DFT results

AmAu4 (I4/mmm); r2SCAN; magnitude of the spin contribution to the americium magnetic moment in the presence of SOC 6.16 μB